- rutile HfO2 [P42/mnm], -1% biaxial strain in the (001) plane: r2SCAN lattice parameter a 4.768 Å, length of lattice vector c 3.227 Å, density 9.526 g/cm³, average nearest-neighbor distance 2.060 Å, minimum first-shell distance around O 2.060 Å, distance from oxygen to the furthest atom in its first coordination sphere 2.079 Å; vs measured: unstrained HfO2 (phase not stated): density 10.2 g/cm³
- Cu2InAlS2Se2 [P1]: MACE-MPA-0 (machine-learned potential) atomic volume 22.0 Å^3/atom